Calculated properties

formula  case  functional  E_vac − E_VBM [eV]
GeS2  sheet  vdW-DF-cx  5.31